Simulation summary

crystal & symmetry & system & method & remark & result \\
\hline
single Ru adatom on Mo(110) with Pd in a quarter of its top layer & - & - & transition-state theory on r2SCAN+rVV10 & not checked against measurements; the added element's arrangement is assumed & Γ_hop per path in the easiest direction at 25 °C 1.5e-09 s⁻¹; Γ_hop per path in the easiest direction at 100 °C 2.6e-05 s⁻¹; Γ_hop per path in the easiest direction at 250 °C 1.8 s⁻¹; Γ_hop per path in the easiest direction at 400 °C 850 s⁻¹ \\
non-crystalline InGaZnO₄ & - & O atom (bonded to 2 In and 1 Ga; 2.67 Å from the defect) at interstitial H (charge -1; as a hydroxyl; nearest metals Zn at 2.6 Å, Zn at 2.7 Å, In at 2.7 Å, Ga at 3.1 Å and Ga at 3.3 Å) & r2SCAN meta-GGA & such values missed their lab check; a learned potential made the glass; metals trap two of the electrons, and in HSE06 such forms are almost never as stable as charge +1; includes a lasting rearrangement of the glass & ¹⁷O quadrupole coupling constant (C_Q) 5.35 MHz; quadrupolar asymmetry parameter ηQ 0.38 \\
monoclinic HfO2 & P21/c & Si on Hf's site next to Ti on Hf's site, charge 0, C1 symmetry, local vibrational mode: the 2nd highest of 2, mainly a stretch of O-Si & r2SCAN meta-GGA & its lab check passed, but had no case like this; may lie within the host's longitudinal optical band & harmonic wavenumber ν̃ 859 cm-1; harmonic vibrational frequency with silicon-30 substituted for the defect's silicon-28 atom 852 cm-1; ω_harm (¹⁶O→¹⁸O, one O at 1.66 Å from defect Si) 836 cm-1 \\
AlF₂I* dissociation to AlF₂* + I* on the NiAl(110) surface exposing both Al and Ni & - & - & RPBE//rev-vdW-DF2 & a bond is so stretched that an adsorbate may be little more than its pieces & barrier height from the adsorbed reactant to the transition state 0.09 eV \\
gaseous AlO(OH) & - & name: hydroxooxoaluminium & ωB97M-V//ωB97X-D3(BJ) & - & cation relaxation energy (E_relaxed − E_neutral geometry) -0.28 eV; negative-ion energy change on relaxing from the neutral's geometry -0.44 eV \\
3C-silicon carbide & No. 216 & substitutional Cl on the C site & r2SCAN meta-GGA & - & Bader charge of the Cl atom in charge state +3 -0.94 e; Bader charge of the Cl atom in charge state +2 -0.92 e; Bader charge of the Cl atom in charge state +1 -0.90 e \\
gas-phase EI fragmentation pathway BCl₃(PH₃) + e⁻ → [BCl₃]⁺ + PH₃ + 2e⁻ & - & - & PBE0-D3(BJ)//ωB97X-D3(BJ) & not checked against measurements & thermodynamic threshold energy at 0 K 11.57 eV \\
titanium substituted for hafnium in a stack of orthorhombic Hf₀.₅Zr₀.₅O₂ sandwiched between TiN(111) electrodes with 5.6 extra oxygen atoms per square nanometer & - & 7-fold O-coordinated site in o-Hf₀.₅Zr₀.₅O₂, 3.0 Å from the outer electrode plane at interface 1, 6.3×10¹³ cm⁻² & HSE06 hybrid DFT & one site in one model; includes a false magnetism of the electrode; far spins add noise; a hybrid's energy for a metal is a doubtful reference; not checked against measurements & formation energy at the electrode's Fermi level (against hcp Ti and hcp Hf) -0.11 eV \\
Si(111), with one H on each top Si atom, then modified (H replaced by F: 2.6 per nm²) & - & recoil ejection of F from the surface, kick along the outward normal to the F atom, which has 1 F-Si bond to the surface and is outermost, 1.15 nm² cell at 0 K & r2SCAN meta-GGA & - & r(F–Si) of the bond to the substrate prior to the kick 1.62 Å; pre-recoil Bader charge QB of the F that receives the kick -0.86 e \\
gas-phase dissociative ionization e⁻ + OEt → HCHO + CH3⁺ + 2 e⁻ & - & parent molecule: ethoxyl radical & CCSD(T)//ωB97X-D3(BJ) & not checked against measurements; a structure keeps a stray imaginary mode & thermodynamic threshold energy at 0 K 10.27 eV \\
Be–Rb pair (neutral atoms, isolated) & - & lowest electronic state found, classical scattering, repulsive part of the potential, vs. center-of-mass energy & scalar-relativistic r2SCAN & not checked against measurements & σm at 100 eV 2.44 Å²; σm at 300 eV 1.20 Å²; σm at 1000 eV 0.506 Å²; σm at 3000 eV 0.193 Å² \\
reaction Al(CH3)(Cp)* → Al(Cp)* + CH3* on Al-terminated γ-TiAl(110) & - & - & r2SCAN+rVV10//rev-vdW-DF2 & the same calculation in rev-vdW-DF2 missed its lab check; the slab's lower magnetic state isn't used & barrier height from the adsorbed reactant to the transition state 0.09 eV \\
Si substituting for Ni at the coincidence interface of NiAl(110) with O-terminated α-quartz SiO2(0001) & - & one solute atom per 1.74 nm², matched at 15:8 surface cells, rotated by 30°, SiO2 strained by 2.9% and 0.8% & DFT (PBEsol) & not checked against measurements; an idealized interface, with no sites tried inside the SiO2; the partner has distorted & segregation energy at the most stable site, relative to a substitutional site in bulk NiAl (negative = favorable segregation) -3.12 eV \\
gas-phase dissociation Si(NHSiMe3)⁺ → Si⁺ + NHSiMe3 & - & - & ωB97M-V//ωB97X-D3(BJ) & not checked against measurements & dissociation energy D_0 6.61 eV \\
an isolated pair of neutral I and W atoms & - & lowest electronic state found, relative to the separate atoms & scalar-relativistic ωB97M-V & not checked against measurements; lacks spin-orbit coupling, which matters here & interaction energy at a separation of 1.2 Å 134.5 eV; interaction energy at a separation of 1.3 Å 90.44 eV; interaction energy at a separation of 1.4 Å 60.88 eV; interaction energy at a separation of 1.5 Å 39.99 eV; interaction energy at a separation of 1.6 Å 25.74 eV; interaction energy at a separation of 1.8 Å 9.462 eV \\
ditungsten carbide & No. 162 & vacancy-mediated Ni diffusion, substitutional on the W site, paired with a W vacancy, chemical potentials limited by the elemental phases or spontaneous vacancy formation, competing compounds neglected & r2SCAN meta-GGA & this method missed its lab check; diffusion in real samples may be far faster & diffusion activation energy at the equilibrium vacancy concentration under W-rich conditions 3.95 eV; diffusion activation energy at the equilibrium vacancy concentration under C-rich conditions 3.91 eV \\
an isolated pair of neutral La and Pt atoms & - & lowest electronic state found, classical scattering by the repulsive part of the potential, by centre-of-mass energy & scalar-relativistic Hartree-Fock & not checked against measurements & σm at 100 eV 5.61 Å²; σm at 300 eV 3.82 Å²; σm at 1000 eV 2.28 Å²; σm at 3000 eV 1.29 Å² \\
gallium antimonide-I & - & substitutional P on the Sb site, uncharged & DFT (PBEsol) & - & P–Ga distance to the 4 nearest Ga neighbors 2.45 Å \\
ZrO₂ (polar orthorhombic Pca2₁) doped with Co on 9.38% of the cation sublattice and charge-balanced by vacancies on 4.69% of O sites & - & σ = 0, Zr₂₉Co₃O₆₁ SQS (one configuration), monodomain, direction 1 = longest axis, direction 3 = +P defined from the fluorite structure & r2SCAN+rVV10 & not checked against measurements & stiffness coefficient C11 322 GPa; stiffness coefficient C22 350 GPa; stiffness coefficient C33 354 GPa; stiffness coefficient C23 136 GPa; stiffness coefficient C13 118 GPa; stiffness coefficient C12 142 GPa \\
IrAl & No. 221 & Cl at an interstitial site, HCl/H₂ atmosphere at 1 bar per gas, in the absence of compound formation & r2SCAN meta-GGA & not checked against measurements; the real crystal is probably full of vacancies, unlike this ideal one; the small cell strains the interstitial, raising its energy & base-10 logarithm of the solid solubility of chlorine at 100 °C in atoms per matrix atom -133.5; base-10 logarithm of the solid solubility of chlorine at 400 °C in atoms per matrix atom -76.2; base-10 logarithm of the solid solubility of chlorine at 800 °C in atoms per matrix atom -49.5 \\
wurtzite GaN alloyed with Mg at 8.33% of the metal sites and O at 8.33% of the non-metal sites & - & zero stress, one Ga₄₄Mg₄N₄₄O₄ SQS supercell, coherent switching path through the planar layered-hexagonal structure & r2SCAN+rVV10 & - & spontaneous polarization Ps (half the switched charge along c) 128.4 μC/cm²; average anion displacement relative to the cations 1.266 Å; path-averaged Z* per anion -2.89 e \\
(001)-oriented TiO₂/SnO₂ superlattice in the rutile structure & - & P21/c phase, 2/1 cation-layer periodicity, no external stress, ideal rutile frame with a ≤ b & PBEsol on r2SCAN+rVV10 geometries & not checked against measurements; the rutile cell can't hold a distortion that may lower it & ⟨Z*aa⟩ of Ti 5.97 e; mean Born effective charge Z*bb of Ti 6.06 e; ⟨Z*cc⟩ of Ti 7.00 e; ⟨Z*aa⟩ of Sn 4.62 e; mean Born effective charge Z*bb of Sn 4.64 e; ⟨Z*cc⟩ of Sn 5.07 e \\
amorphous Al₂O₃ with 7.2 F/nm² & - & ligand transfer F* + Si(CH3)4 → CH3* + SiF(CH3)3, which hands CH3 to a top Al atom (originally bonded to 2 O and 2 F), 1.11 nm² slab cell & r2SCAN+rVV10 & one patch of a glass that a learned potential made; the surface is metastable, as it has a lower form & ZPVE correction to the activation barrier from the adsorbed state -0.03 eV; ZPE correction to ETS (referenced to separated reactants) -0.01 eV; zero-point vibrational energy correction to the adsorption energy before reaction 0.02 eV \\
Mg substituting for Ru at the Σ3 (112)[11̄0] symmetric tilt grain boundary in CsCl-type RuAl & - & solute coverage 1.15 atoms/nm² & r2SCAN meta-GGA & - & closest Mg-Ru approach 2.59 Å; closest Mg-Al approach 2.65 Å; net atomic charge of the Mg solute from Bader analysis 1.58 e; dilation normal to the GB plane relative to the clean GB 0.03 Å \\